Calculated properties

Q: What does PBEsol give for the (010) surface of Pd3CuGa2 in Ibam (13.1 Å film)?
A: The vacuum work function is 4.82 eV.

Q: What does r²SCAN+SOC give for the (010) surface of ZrMoN2 in Pnma (7.6 Å film)?
A: The vacuum work function is 3.75 eV.

Task: estimate the r²SCAN+D3(BJ)+SOC result for the (11-20) surface of LaYPS in R3m (8.1 Å film).
Answer: vacuum work function 2.77 eV

Q: What does HSE06 give for the (001) surface of RuGa2 in Fddd (6.5 Å film)?
A: The vacuum work function is 4.35 eV.

Task: estimate the HSE06 result for the (010) surface of MgZr3Pt2PdIn2 in Amm2 (19.6 Å film).
Answer: vacuum work function 4.08 eV

Q: What does PBEsol give for the (100) surface of BaAuIn3 in I4mm (9.5 Å film)?
A: The vacuum work function is 3.53 eV.

Task: estimate the TM result for the (0001) surface of platinum (Pt) in P6_3/mmc (11.5 Å film).
Answer: vacuum work function 5.81 eV
In experiments on Pt (Fm-3m), the work function is 5.3 eV (electrode metal).

Task: estimate the PBEsol result for a neutral missing oxygen atom (2-fold site) in a sheet of copper(II) sulfate (CuSO4) (24-atom cell) (remark: doubtful).
Answer: vacuum work function 6.91 eV

Q: What does PBEsol give for the (100) surface of Mg4PdAl in I422 (6.7 Å film)?
A: The vacuum work function is 3.33 eV.

Q: What does MVS give for a thin (0001)-oriented layer of Cu2Sn3 (about 13 Å thick, with In for the outermost Sn)?
A: The vacuum work function is 3.97 eV.

Q: What does PBEsol give for a thin (110)-oriented layer of TiAuZn2 (about 9 Å thick, with Cd for the outermost Zn)?
A: The vacuum work function is 4.52 eV.

Q: What does HSE06 give for the (11-20) surface of HfTaCN in R-3m (7.9 Å film)?
A: The vacuum work function is 3.43 eV.

Task: estimate the PBEsol result for the (10-10) surface of YRuCo2Ga4 in R-3m (4.7 Å film).
Answer: vacuum work function 4.01 eV

Task: estimate the HSE12s result for the (0001) surface of Ti3In2 in R-3m (4.9 Å film) (remark: doubtful).
Answer: vacuum work function 4.35 eV

Task: estimate the r2SCAN result for a thin (110)-oriented layer of Nb2WMo (about 9 Å thick, with Cr for the outermost Mo) (remark: doubtful).
Answer: vacuum work function 4.45 eV

Q: What does r²SCAN+rVV10+SOC give for the (110) surface of BaCd2 in Imma (8.8 Å film)?
A: The vacuum work function is 2.86 eV.